Simulation summary

Within MACE-MPA-0 (machine-learned potential), W3Co3Pt2 (Pmm2) is found to have a lowest zone-centre optic mode frequency (negative when imaginary) of 19.36 1/cm.

Ru5Ni2Si2Ge2 (#156) was studied in MACE-MPA-0 (machine-learned potential), where its lowest zone-centre optic mode frequency (negative when imaginary) equals 55.21 1/cm.

TiNbCo2Si4 (#115) was studied in DFT (PBEsol), where its lowest zone-centre optic mode frequency (negative when imaginary) equals -130.9 1/cm.

Within PET-OMat-S (machine-learned potential), LaEuMn2O6 (#123) is found to have a lowest zone-centre optic mode frequency (negative when imaginary) of 44.50 1/cm.

Ta2Mo5 (#12) was studied in EAM (force field), where its lowest zone-centre optic mode frequency (negative when imaginary) equals 104.3 1/cm.

Within DFT (PBEsol), MnSiAl2 (#139) is found to have a lowest zone-centre optic mode frequency (negative when imaginary) of 192.6 1/cm.

CuS2TaO7 (#63) was studied in MACE-MPA-0+D3(BJ) (machine-learned potential), where its lowest zone-centre optic mode frequency (negative when imaginary) equals -97.12 1/cm.

Na2ZrSO6 (#148) was studied in MACE-MPA-0 (machine-learned potential), where its lowest zone-centre optic mode frequency (negative when imaginary) equals 50.94 1/cm.

Within MACE-MPA-0 (machine-learned potential), LiAgGa2Se4 (#82) is found to have a lowest zone-centre optic mode frequency (negative when imaginary) of 43.46 1/cm.

CaYLi2Pb2 (#164) was studied in DFT (PBEsol), where its lowest zone-centre optic mode frequency (negative when imaginary) equals 66.24 1/cm.

C2F6Hg2O6S2 (P-1) (at 3 GPa) was studied in SevenNet-0+D3(BJ) (machine-learned potential), where its lowest zone-centre optic mode frequency (negative when imaginary) equals 28.65 1/cm.

Within PET-OMat-S (machine-learned potential), Hg6S2SeTe3 (#156) is found to have a lowest zone-centre optic mode frequency (negative when imaginary) of 12.95 1/cm.

Within PET-OMat-S (machine-learned potential), Ti2Ta2N3 (#139) is found to have a lowest zone-centre optic mode frequency (negative when imaginary) of 125.1 1/cm.

Within DFT (PBEsol), Ta4C3P (R-3m) is found to have a lowest zone-centre optic mode frequency (negative when imaginary) of 76.56 1/cm.

HfZrS3Se (Pm) was studied in SevenNet-0+D3(BJ) (machine-learned potential), where its lowest zone-centre optic mode frequency (negative when imaginary) equals 66.60 1/cm.

Within r2SCAN meta-GGA, Cu3PSe4 (#121) is found to have a lowest zone-centre optic mode frequency (negative when imaginary) of 56.69 1/cm.